Relaxed structures from a DFT study of an O vacancy near the interface of orthorhombic Hf0.5Zr0.5O2(100) on amorphous Al2O3

They can include metastable forms and reference structures, such as a clean host or a free molecule. Learned potentials proposed many of the starting structures, and made any amorphous part.

A periodic cell (Al54Hf25O180Zr25, charge +2), relaxed in r2SCAN:
284
Lattice="11.3069 0 0 0.0483 11.343 0 0 0 24.4208" pbc="T T T"
O 2.308 5.817 0.002
O 6.219 1.47 0.083
O 1.323 3.381 0.129
O 4.746 4.63 0.119
O 3.737 8.056 0.133
O 4.453 10.725 0.105
O 10.079 10.043 0.318
O 6.762 8.729 0.402
O 9.004 2.204 0.511
O 10.86 6.415 0.503
O 1.802 10.962 0.534
Zr 6.43 10.898 0.921
Zr 1.883 1.636 1.121
Zr 8.794 4.26 1.1
Zr 4.018 6.314 1.179
Zr 11.102 8.313 1.215
Hf 5.547 2.946 1.427
Hf 0.952 5.044 1.409
Hf 9.867 0.611 1.545
Hf 3.259 9.686 1.466
Hf 7.63 7.418 1.651
O 3.764 1.867 1.76
O 5.978 6.294 1.937
O 10.558 3.98 2.018
O 1.554 8.539 2.025
O 8.172 10.914 1.969
O 0.405 1.149 2.495
O 7.283 3.423 2.492
O 2.686 5.65 2.531
O 9.459 7.993 2.467
O 5.074 10.184 2.504
O 6.022 1.251 2.72
O 8.376 5.699 2.704
O 1.566 3.433 2.762
O 3.825 7.979 2.771
O 10.603 10.285 2.824
O 0.308 6.417 3.033
O 4.831 4.079 3.055
O 2.639 10.926 3.09
O 9.364 1.732 3.212
O 7.12 8.598 3.254
Zr 4.336 0.624 3.741
Zr 11.11 2.887 3.788
Zr 6.567 5.145 3.776
Zr 2.062 7.438 3.824
Zr 8.857 9.733 3.794
Hf 7.536 1.847 4.085
Hf 3.047 4.082 4.101
Hf 9.865 6.389 4.107
Hf 5.295 8.675 4.121
Hf 0.81 10.925 4.096
O 3.164 2.035 4.581
O 9.985 4.363 4.629
O 5.405 6.588 4.586
O 0.913 8.884 4.626
O 7.695 11.147 4.646
O 0.125 1.293 5.127
O 6.904 3.58 5.11
O 2.391 5.817 5.108
O 9.207 8.122 5.126
O 4.66 10.41 5.146
O 8.07 5.864 5.328
O 5.791 1.319 5.383
O 1.301 3.552 5.398
O 3.543 8.125 5.394
O 10.339 10.397 5.414
O 8.817 2.053 5.818
O 4.33 4.284 5.787
O 11.139 6.585 5.781
O 6.561 8.848 5.85
O 2.079 11.094 5.822
Zr 1.936 1.797 6.422
Zr 8.721 4.115 6.404
Zr 4.218 6.361 6.401
Zr 10.991 8.657 6.429
Zr 6.486 10.917 6.431
Hf 9.956 0.644 6.739
Hf 5.472 2.89 6.746
Hf 0.953 5.146 6.731
Hf 7.753 7.439 6.722
Hf 3.249 9.707 6.769
O 6.071 6.25 7.208
O 3.772 1.729 7.289
O 10.561 3.994 7.279
O 1.528 8.592 7.284
O 8.305 10.829 7.31
O 0.442 1.125 7.732
O 7.245 3.425 7.734
O 2.732 5.669 7.692
O 9.526 7.958 7.774
O 5.039 10.212 7.826
O 6.131 1.168 8.05
O 8.443 5.689 7.972
O 3.896 7.964 8.005
O 10.638 10.222 8.027
O 1.597 3.408 8.057
O 0.371 6.293 8.44
O 9.386 1.777 8.481
O 4.881 3.995 8.472
O 7.161 8.507 8.462
O 2.672 10.824 8.498
Zr 6.62 5.17 9.015
Zr 2.121 7.389 9.019
Zr 4.383 0.591 9.08
Zr 11.099 2.878 9.066
Zr 8.834 9.72 9.108
Hf 0.814 10.832 9.31
Hf 7.598 1.859 9.434
Hf 3.094 4.008 9.381
Hf 9.883 6.4 9.362
Hf 5.381 8.59 9.422
O 5.368 6.544 9.815
O 3.175 1.975 9.94
O 0.928 8.82 9.907
O 10.052 4.375 9.99
O 7.701 11.185 9.977
O 2.443 5.738 10.243
O 0.183 1.206 10.309
O 7.011 3.6 10.347
O 9.307 8.123 10.426
O 8.059 5.903 10.546
O 4.733 10.343 10.527
O 10.302 10.45 10.64
O 5.728 1.359 10.745
O 1.297 3.491 10.739
O 3.524 8.07 10.671
O 6.794 8.912 11.008
O 8.878 2.025 11.175
O 4.361 4.235 11.217
O 11.128 6.612 11.178
O 2.094 10.923 11.198
Zr 1.86 1.562 11.558
Zr 4.105 6.281 11.646
Zr 8.615 4.174 11.672
Zr 11.07 8.769 11.661
Zr 6.512 10.879 11.737
Hf 0.796 5.062 11.915
Hf 7.888 7.436 11.968
Hf 3.39 9.551 12.123
Hf 9.992 0.621 12.193
Hf 5.324 2.757 12.243
O 5.915 6.853 12.334
O 10.447 4.124 12.668
O 8.443 10.681 12.712
O 3.419 1.978 12.77
O 2.364 5.915 12.752
O 1.513 8.541 12.794
O 0.363 1.642 12.957
O 7.087 3.418 12.989
O 8.331 5.729 13.107
O 9.69 8.095 13.142
O 11.117 10.366 13.131
O 5.207 9.809 13.187
O 6.142 0.946 13.263
O 3.821 7.713 13.438
O 7.397 8.27 13.845
O 9.389 1.986 13.938
O 1.361 3.858 13.941
Al 5.633 7.81 13.89
O 2.876 10.457 13.91
Al 10.94 2.983 13.969
O 4.427 3.816 14.124
Al 2.121 7.163 14.057
Al 8.685 9.522 14.093
Al 2.903 2.912 14.199
Al 1.208 9.927 14.204
Al 7.872 2.736 14.4
O 0.329 6.367 14.467
Al 7.685 5.761 14.746
Al 10.207 7.368 14.742
O 5.937 6.104 14.792
Al 6.41 0.363 14.897
Al 4.224 9.956 15.015
Al 4.503 5.173 15.213
O 1.589 8.424 15.292
O 7.81 10.592 15.277
O 8.05 4.164 15.444
Al 0.968 4.956 15.417
O 2.781 5.805 15.384
O 10.047 9.064 15.42
O 5.282 8.534 15.486
O 6.948 1.863 15.588
O 2.43 2.099 15.579
O 10.782 3.89 15.604
O 8.95 6.598 15.738
O 0.805 10.988 15.654
O 5.082 11.305 15.848
Al 1.735 0.891 16.518
O 3.242 9.924 16.538
Al 11.042 9.973 16.596
Al 9.344 4.027 16.66
O 4.498 4.875 16.972
Al 6.149 8.139 16.975
Al 2.223 8.617 16.953
Al 8.249 10.32 16.965
O 1.174 5.21 17.235
Al 7.31 1.998 17.286
O 9.064 2.365 17.287
O 7.892 8.637 17.315
O 6.676 6.465 17.424
Al 2.941 5.632 17.466
Al 4.365 10.94 17.524
O 9.853 10.942 17.452
Al 8.57 6.891 17.619
O 0.548 1.434 17.736
O 7.323 0.282 17.799
O 3.091 7.354 17.783
O 0.72 9.137 17.808
O 2.854 0.627 17.887
O 5.358 9.353 17.928
Al 5.961 4.902 17.979
O 8.899 5.088 18.011
Al 10.184 1.264 18.112
O 6.446 3.211 18.13
O 10.317 7.106 18.291
Al 0.231 5.818 18.615
O 5.078 0.111 19.095
Al 1.707 1.082 19.19
O 3.116 5.314 19.3
Al 0.057 8.312 19.296
O 1.212 6.966 19.518
Al 7.005 11.323 19.514
Al 5.014 9.214 19.619
O 10.814 4.679 19.743
Al 3.06 7.224 19.749
O 10.194 2.014 19.755
O 1.669 2.818 19.795
O 5.865 4.972 19.766
O 7.874 6.835 19.845
O 3.225 9.185 19.809
Al 9.001 5.114 19.939
O 4.953 7.467 19.946
O 0.607 11.174 19.934
O 8.75 0.075 20.148
O 9.847 8.918 20.103
O 4.455 2.771 20.233
Al 3.072 3.843 20.237
O 6.812 1.542 20.329
Al 6.296 3.287 20.255
O 8.147 3.634 20.318
Al 0.047 3.156 20.395
O 6.501 9.869 20.391
Al 4.508 1.025 20.477
Al 6.237 6.472 20.526
O 2.808 0.534 20.571
Al 8.6 1.89 20.642
Al 10.334 10.604 20.593
Al 2.106 10.22 20.742
O 0.849 8.943 20.949
Al 8.938 7.71 21.099
O 9.323 5.994 21.528
O 3.004 7.146 21.846
O 5.075 0.208 21.997
O 2.569 4.245 21.96
O 0.165 2.79 22.13
Al 6.383 10.162 22.137
O 6.197 3.311 22.158
O 7.835 8.659 22.186
O 8.75 1.986 22.414
O 6.197 6.217 22.364
Al 0.417 8.065 22.383
O 2.846 10.019 22.424
O 10.44 10.642 22.355
O 0.484 6.293 22.452
O 5.397 8.745 22.584
Al 2.144 5.838 22.668
O 9.99 8.034 22.781
Al 3.689 8.481 22.817
Al 1.772 2.933 22.889
Al 3.664 0.098 23.092
Al 5.974 4.673 23.235
Al 10.054 6.061 23.193
Al 9.092 9.719 23.187
Al 7.257 2.331 23.327
Al 6.804 7.695 23.296
O 2.722 1.557 23.378
Al 10.161 2.495 23.434
O 7.553 10.769 23.395
O 9.864 4.305 23.733
O 0.86 8.899 23.846
Al 0.33 10.677 23.829
O 11.14 1.088 24.242
O 8.138 6.561 24.259
O 7.088 3.851 24.365

A periodic cell (Al54Hf25O180Zr25, charge +2), relaxed in r2SCAN:
284
Lattice="11.3069 0 0 0.0483 11.343 0 0 0 24.4208" pbc="T T T"
O 6.176 1.454 0.038
O 7.142 3.72 0.011
O 2.324 5.796 0.002
O 1.3 3.374 0.131
O 3.753 8.056 0.131
O 4.446 10.722 0.115
O 4.912 4.76 0.162
O 10.084 10.013 0.323
O 6.817 8.775 0.383
O 10.814 6.364 0.459
O 1.804 10.947 0.539
O 9.114 2.192 0.59
Zr 6.431 10.917 0.924
Zr 1.892 1.627 1.12
Zr 8.818 4.192 1.145
Zr 4.029 6.317 1.19
Zr 11.094 8.27 1.212
Hf 5.576 2.952 1.414
Hf 0.968 5.026 1.42
Hf 3.255 9.683 1.477
Hf 9.896 0.571 1.557
Hf 7.556 7.405 1.648
O 3.772 1.878 1.741
O 1.547 8.53 2.017
O 8.181 10.908 1.971
O 10.585 3.992 2.055
O 5.913 6.375 2.108
O 9.413 7.983 2.405
O 0.416 1.135 2.503
O 7.292 3.411 2.531
O 2.683 5.644 2.539
O 5.078 10.178 2.506
O 6.036 1.241 2.697
O 8.36 5.69 2.682
O 1.579 3.419 2.76
O 3.8 7.993 2.793
O 10.614 10.25 2.835
O 0.285 6.449 2.989
O 4.839 4.066 3.059
O 2.644 10.928 3.093
O 9.38 1.707 3.235
O 7.108 8.588 3.253
Zr 4.348 0.619 3.734
Zr 11.119 2.869 3.801
Zr 6.557 5.146 3.804
Zr 2.053 7.431 3.828
Zr 8.848 9.719 3.781
Hf 7.546 1.836 4.093
Hf 3.058 4.07 4.105
Hf 9.853 6.369 4.092
Hf 5.285 8.66 4.13
Hf 0.815 10.914 4.103
O 3.167 2.023 4.58
O 9.98 4.352 4.629
O 5.405 6.585 4.647
O 0.921 8.881 4.632
O 7.694 11.133 4.644
O 0.129 1.278 5.139
O 6.904 3.567 5.134
O 2.388 5.807 5.109
O 9.21 8.104 5.101
O 4.659 10.401 5.144
O 8.067 5.853 5.326
O 5.791 1.31 5.374
O 1.3 3.54 5.396
O 3.535 8.117 5.407
O 10.336 10.383 5.417
O 8.817 2.041 5.827
O 4.33 4.273 5.792
O 11.144 6.573 5.757
O 2.08 11.085 5.827
O 6.566 8.845 5.85
Zr 1.939 1.787 6.425
Zr 8.719 4.104 6.411
Zr 4.214 6.355 6.418
Zr 10.988 8.644 6.424
Zr 6.485 10.909 6.429
Hf 9.957 0.629 6.744
Hf 5.477 2.881 6.75
Hf 0.951 5.138 6.729
Hf 7.746 7.43 6.722
Hf 3.246 9.699 6.772
O 6.071 6.245 7.225
O 3.776 1.717 7.287
O 10.562 3.984 7.276
O 1.522 8.586 7.286
O 8.303 10.82 7.311
O 0.444 1.114 7.738
O 7.248 3.416 7.749
O 2.723 5.656 7.701
O 9.519 7.95 7.762
O 5.039 10.202 7.827
O 6.133 1.16 8.046
O 8.442 5.68 7.972
O 3.891 7.956 8.013
O 10.636 10.212 8.03
O 1.596 3.397 8.054
O 0.363 6.292 8.429
O 9.387 1.767 8.483
O 4.88 3.989 8.471
O 7.159 8.499 8.463
O 2.672 10.816 8.501
Zr 6.618 5.165 9.022
Zr 2.113 7.386 9.023
Zr 4.382 0.585 9.079
Zr 11.098 2.87 9.067
Zr 8.83 9.716 9.109
Hf 0.811 10.828 9.311
Hf 7.598 1.857 9.436
Hf 3.09 4.007 9.379
Hf 9.88 6.396 9.361
Hf 5.379 8.585 9.425
O 5.364 6.54 9.82
O 3.175 1.971 9.935
O 0.925 8.816 9.909
O 10.049 4.371 9.985
O 7.702 11.183 9.976
O 2.434 5.734 10.246
O 0.181 1.201 10.314
O 7.003 3.595 10.357
O 9.307 8.118 10.423
O 8.057 5.9 10.547
O 4.734 10.339 10.528
O 10.298 10.446 10.642
O 5.728 1.355 10.737
O 1.297 3.487 10.734
O 3.521 8.068 10.672
O 6.797 8.912 11.006
O 8.878 2.025 11.173
O 4.356 4.235 11.213
O 11.127 6.61 11.174
O 2.095 10.919 11.198
Zr 1.863 1.559 11.556
Zr 4.105 6.281 11.648
Zr 8.617 4.174 11.672
Zr 11.068 8.768 11.662
Zr 6.513 10.878 11.734
Hf 0.802 5.063 11.909
Hf 7.888 7.435 11.97
Hf 3.39 9.55 12.125
Hf 9.995 0.622 12.193
Hf 5.329 2.758 12.233
O 5.913 6.859 12.335
O 10.451 4.127 12.662
O 2.363 5.924 12.75
O 8.442 10.686 12.719
O 3.423 1.979 12.764
O 1.512 8.545 12.794
O 0.37 1.644 12.956
O 7.089 3.418 12.986
O 8.331 5.73 13.107
O 9.688 8.097 13.141
O 11.117 10.369 13.13
O 5.209 9.81 13.19
O 6.137 0.947 13.253
O 3.82 7.719 13.438
O 7.396 8.271 13.848
O 9.396 1.991 13.931
O 1.366 3.866 13.931
Al 5.631 7.818 13.892
O 2.876 10.463 13.91
Al 10.948 2.988 13.963
O 4.427 3.822 14.115
Al 2.12 7.17 14.057
Al 8.681 9.525 14.1
Al 2.906 2.915 14.191
Al 1.206 9.934 14.204
Al 7.881 2.742 14.393
O 0.331 6.376 14.467
Al 7.684 5.77 14.746
Al 10.207 7.374 14.743
O 5.935 6.109 14.787
Al 6.41 0.364 14.886
Al 4.221 9.966 15.019
Al 4.499 5.18 15.203
O 1.591 8.436 15.293
O 7.803 10.591 15.287
O 8.054 4.17 15.438
Al 0.975 4.963 15.41
O 2.78 5.815 15.375
O 10.047 9.07 15.418
O 5.275 8.541 15.491
O 6.963 1.858 15.571
O 2.42 2.104 15.57
O 10.79 3.897 15.595
O 8.949 6.606 15.737
O 0.798 10.996 15.654
O 5.079 11.323 15.839
Al 1.732 0.898 16.515
O 3.239 9.947 16.543
Al 9.352 4.033 16.649
Al 11.034 9.983 16.596
O 4.493 4.882 16.959
Al 6.142 8.153 16.983
Al 2.22 8.636 16.952
Al 8.235 10.33 16.98
O 1.183 5.215 17.228
Al 7.322 2.008 17.266
O 9.077 2.372 17.275
O 7.888 8.645 17.325
O 6.676 6.474 17.412
Al 2.947 5.644 17.464
O 9.845 10.945 17.46
Al 4.368 10.972 17.519
Al 8.568 6.9 17.621
O 0.544 1.436 17.739
O 7.326 0.305 17.816
O 3.089 7.369 17.772
O 0.715 9.152 17.811
O 2.855 0.652 17.886
Al 5.971 4.89 17.945
O 5.37 9.4 17.921
O 8.904 5.093 17.997
Al 10.181 1.27 18.116
O 6.447 3.207 18.091
O 10.322 7.113 18.281
Al 0.241 5.828 18.605
O 5.076 0.152 19.1
Al 1.7 1.094 19.189
O 3.119 5.329 19.3
Al 0.051 8.316 19.295
Al 6.944 0.027 19.53
O 1.217 6.98 19.508
Al 5.01 9.255 19.61
O 10.822 4.684 19.726
O 5.874 4.985 19.715
Al 3.066 7.248 19.733
O 10.195 2.019 19.76
O 1.675 2.832 19.794
O 7.9 6.828 19.829
O 3.221 9.214 19.809
Al 9.006 5.114 19.909
O 4.954 7.503 19.875
O 0.593 11.183 19.947
O 9.84 8.902 20.128
O 8.74 0.092 20.161
Al 3.077 3.863 20.246
O 4.47 2.804 20.284
Al 6.299 3.347 20.327
O 8.16 3.636 20.298
O 6.797 1.575 20.401
Al 0.051 3.163 20.389
O 6.492 9.908 20.401
Al 4.494 1.057 20.484
Al 6.224 6.496 20.453
O 2.799 0.552 20.566
Al 10.315 10.598 20.6
Al 8.605 1.905 20.659
Al 2.091 10.238 20.742
O 0.848 8.944 20.948
Al 8.926 7.684 21.126
O 9.346 5.959 21.52
O 3.032 7.17 21.835
O 5.057 0.258 22.011
O 2.562 4.241 21.963
O 0.148 2.797 22.13
Al 6.369 10.229 22.139
O 6.274 3.528 22.195
O 6.124 6.325 22.228
O 7.832 8.649 22.205
O 8.718 1.984 22.444
O 0.557 6.288 22.404
Al 0.403 8.068 22.375
O 2.814 10.05 22.431
O 10.426 10.59 22.362
O 5.357 8.838 22.585
Al 2.22 5.843 22.665
O 9.978 7.955 22.82
Al 3.662 8.514 22.82
Al 1.757 2.937 22.889
Al 3.655 0.112 23.112
Al 10.224 5.951 23.099
Al 7.153 2.344 23.243
Al 9.064 9.703 23.207
Al 6.682 7.742 23.255
O 2.712 1.568 23.388
Al 10.15 2.463 23.448
Al 6.304 4.935 23.376
O 7.555 10.795 23.383
O 9.842 4.286 23.722
O 0.866 8.869 23.844
Al 0.336 10.647 23.827
O 11.152 1.05 24.218
O 7.522 6.33 24.249

A periodic cell (Al54Hf25O180Zr25), relaxed in r2SCAN:
284
Lattice="11.3069 0 0 0.0483 11.343 0 0 0 24.4208" pbc="T T T"
O 6.21 1.493 0.071
O 1.363 3.397 0.142
O 4.726 4.582 0.118
O 8.492 6.239 0.073
O 3.766 8.075 0.089
O 4.46 10.724 0.092
O 6.788 8.576 0.328
O 10.082 10.049 0.299
O 8.925 2.146 0.427
O 11.025 6.452 0.51
O 1.811 10.961 0.521
Zr 6.403 10.982 0.988
Zr 1.891 1.647 1.149
Zr 8.802 4.305 1.117
Zr 4.039 6.324 1.176
Zr 11.117 8.335 1.23
Hf 5.545 2.961 1.442
Hf 0.985 5.046 1.423
Hf 9.86 0.606 1.546
Hf 3.266 9.685 1.478
Hf 7.67 7.331 1.635
O 3.792 1.836 1.775
O 6.01 6.217 1.881
O 8.198 10.862 1.937
O 10.592 3.968 2.011
O 1.584 8.525 2.014
O 0.405 1.128 2.503
O 7.288 3.408 2.513
O 2.717 5.638 2.538
O 9.488 7.954 2.47
O 5.077 10.187 2.498
O 6.074 1.201 2.672
O 3.872 7.958 2.739
O 1.602 3.396 2.761
O 8.408 5.658 2.768
O 10.619 10.258 2.797
O 4.831 4.053 3.078
O 0.337 6.384 3.079
O 2.639 10.923 3.087
O 9.359 1.73 3.187
O 7.127 8.57 3.211
Zr 4.338 0.638 3.726
Zr 11.121 2.886 3.782
Zr 6.574 5.141 3.784
Zr 2.087 7.43 3.821
Zr 8.85 9.711 3.773
Hf 7.538 1.854 4.09
Hf 3.053 4.074 4.118
Hf 9.881 6.376 4.125
Hf 5.315 8.669 4.12
Hf 0.807 10.916 4.099
O 3.152 2.03 4.597
O 9.988 4.343 4.642
O 5.405 6.597 4.585
O 0.909 8.872 4.617
O 7.685 11.136 4.617
O 0.126 1.291 5.135
O 6.913 3.579 5.143
O 2.397 5.818 5.131
O 9.211 8.118 5.129
O 4.666 10.41 5.145
O 5.795 1.333 5.359
O 1.295 3.562 5.395
O 8.087 5.866 5.363
O 3.553 8.136 5.385
O 10.34 10.403 5.394
O 8.824 2.033 5.811
O 4.343 4.28 5.795
O 11.141 6.574 5.81
O 6.585 8.841 5.835
O 2.077 11.078 5.822
Zr 1.938 1.792 6.412
Zr 8.721 4.106 6.403
Zr 4.219 6.358 6.389
Zr 10.995 8.653 6.411
Zr 6.484 10.915 6.407
Hf 9.963 0.628 6.736
Hf 5.481 2.88 6.748
Hf 0.959 5.137 6.739
Hf 7.758 7.429 6.725
Hf 3.252 9.701 6.763
O 6.074 6.239 7.218
O 3.787 1.704 7.282
O 10.569 3.984 7.288
O 1.54 8.565 7.277
O 8.318 10.808 7.295
O 2.743 5.647 7.717
O 0.45 1.105 7.752
O 7.254 3.409 7.761
O 9.531 7.945 7.783
O 5.052 10.192 7.831
O 6.15 1.155 8.034
O 8.445 5.678 7.992
O 3.9 7.957 8.012
O 10.654 10.206 8.017
O 1.606 3.391 8.055
O 9.385 1.767 8.482
O 4.884 3.982 8.48
O 0.375 6.278 8.459
O 7.158 8.499 8.472
O 2.673 10.81 8.502
Zr 6.613 5.167 9.013
Zr 2.118 7.385 9.011
Zr 4.385 0.582 9.058
Zr 11.093 2.87 9.053
Zr 8.835 9.715 9.082
Hf 0.811 10.836 9.306
Hf 7.592 1.863 9.423
Hf 3.087 4.013 9.37
Hf 9.877 6.399 9.359
Hf 5.373 8.589 9.418
O 5.363 6.542 9.832
O 3.176 1.97 9.935
O 0.93 8.817 9.909
O 10.05 4.373 10.001
O 7.705 11.184 9.969
O 0.163 1.202 10.338
O 2.438 5.736 10.262
O 6.997 3.596 10.37
O 9.303 8.12 10.436
O 4.724 10.34 10.549
O 8.056 5.899 10.558
O 10.308 10.443 10.636
O 5.735 1.362 10.729
O 1.303 3.489 10.733
O 3.522 8.067 10.687
O 6.782 8.906 11.022
O 8.874 2.032 11.18
O 4.357 4.24 11.224
O 11.131 6.616 11.188
O 2.093 10.915 11.214
Zr 1.875 1.563 11.543
Zr 11.072 8.765 11.648
Zr 8.624 4.172 11.666
Zr 4.107 6.279 11.653
Zr 6.526 10.878 11.713
Hf 0.808 5.065 11.899
Hf 7.888 7.435 11.966
Hf 3.401 9.556 12.121
Hf 10.018 0.625 12.16
Hf 5.344 2.755 12.21
O 5.916 6.85 12.356
O 10.461 4.133 12.669
O 8.454 10.686 12.7
O 3.435 1.99 12.765
O 2.361 5.922 12.767
O 1.512 8.542 12.807
O 0.374 1.647 12.962
O 7.086 3.431 12.996
O 8.346 5.732 13.116
O 9.691 8.098 13.143
O 11.114 10.365 13.132
O 6.144 0.951 13.245
O 5.213 9.807 13.229
O 3.823 7.716 13.465
O 9.397 1.998 13.94
Al 5.64 7.824 13.901
O 7.404 8.272 13.852
O 2.878 10.461 13.917
Al 10.947 2.987 13.962
O 1.367 3.867 13.953
O 4.422 3.836 14.138
Al 2.117 7.175 14.06
Al 8.693 9.529 14.073
Al 2.912 2.919 14.189
Al 1.209 9.927 14.19
Al 7.878 2.738 14.391
O 0.325 6.376 14.489
Al 7.685 5.754 14.742
Al 10.194 7.367 14.736
O 5.944 6.109 14.817
Al 6.407 0.358 14.872
Al 4.234 9.953 15.007
Al 4.501 5.186 15.224
O 1.582 8.433 15.303
O 7.811 10.593 15.262
Al 0.967 4.962 15.42
O 2.778 5.821 15.408
O 10.039 9.059 15.425
O 8.054 4.16 15.451
O 5.291 8.532 15.512
O 6.946 1.859 15.566
O 2.437 2.098 15.569
O 10.787 3.891 15.611
O 0.801 10.985 15.646
O 8.94 6.599 15.741
O 5.089 11.305 15.845
Al 1.718 0.898 16.496
O 3.256 9.918 16.539
Al 11.042 9.968 16.586
Al 9.349 4.019 16.666
Al 8.249 10.319 16.945
O 4.493 4.896 16.988
Al 6.145 8.147 17.005
Al 2.22 8.628 16.956
O 1.17 5.218 17.245
Al 7.301 2.006 17.262
O 9.058 2.358 17.29
O 7.888 8.641 17.325
O 9.85 10.935 17.438
Al 2.935 5.656 17.468
O 6.677 6.471 17.462
Al 4.362 10.954 17.517
Al 8.576 6.887 17.607
O 0.525 1.438 17.714
O 7.317 0.286 17.767
O 3.089 7.375 17.802
O 0.717 9.147 17.816
O 2.829 0.624 17.866
Al 5.955 4.901 17.996
O 8.93 5.092 18.014
O 5.358 9.367 17.968
Al 10.166 1.25 18.128
O 6.444 3.22 18.101
O 10.313 7.126 18.28
Al 0.216 5.83 18.614
O 5.075 0.196 19.057
Al 1.676 1.1 19.158
O 3.118 5.339 19.306
Al 0.037 8.319 19.302
Al 6.94 0.022 19.477
O 1.199 6.978 19.515
O 10.211 2.049 19.746
Al 5.014 9.205 19.659
O 1.672 2.847 19.752
O 10.82 4.71 19.774
O 5.863 4.963 19.789
Al 3.044 7.234 19.771
O 3.227 9.196 19.845
O 7.889 6.804 19.878
O 0.572 11.178 19.912
Al 9.008 5.127 19.974
O 4.968 7.463 19.972
O 8.767 0.101 20.072
O 9.819 8.895 20.131
Al 3.064 3.868 20.238
O 6.829 1.557 20.329
O 4.454 2.804 20.264
Al 6.306 3.294 20.325
O 8.15 3.645 20.3
Al 0.065 3.176 20.401
O 6.476 9.95 20.401
O 2.771 0.555 20.522
Al 4.457 1.058 20.45
Al 6.249 6.458 20.54
Al 8.615 1.909 20.623
Al 10.307 10.593 20.591
Al 2.068 10.248 20.727
O 0.823 8.954 20.948
Al 8.924 7.68 21.165
O 9.299 5.965 21.6
O 2.973 7.177 21.829
O 2.555 4.278 21.947
O 5.01 0.296 21.987
O 0.211 2.765 22.116
Al 6.31 10.324 22.126
O 6.272 3.331 22.189
O 7.768 8.627 22.167
O 10.399 10.644 22.348
O 8.797 1.99 22.377
O 0.459 6.307 22.447
O 6.17 6.259 22.424
Al 0.359 8.07 22.384
O 2.768 10.101 22.418
O 5.259 8.899 22.473
Al 2.123 5.866 22.674
O 9.938 8.046 22.811
Al 3.567 8.548 22.811
Al 1.792 2.966 22.909
Al 3.636 0.132 23.127
Al 6.53 7.871 23.167
Al 9.048 9.713 23.202
Al 5.978 4.662 23.276
Al 10.037 6.008 23.294
O 2.737 1.596 23.385
Al 7.393 2.342 23.442
Al 10.2 2.471 23.424
O 7.516 10.766 23.386
O 9.982 4.237 23.766
O 0.866 8.908 23.816
Al 0.331 10.681 23.821
O 11.153 1.093 24.247
O 7.097 3.878 24.404
O 2.347 5.822 24.41
